Calculated properties

1. interstitially incorporated Zn in amorphous LaAlO$_3$, charge +1 e, most stable site in each amorphous cell, cell-averaged: r2SCAN (remark: a learned potential made the glass) QTAIM charge of Zn 0.72 e, total spin magnetic moment 1 Bohr magnetons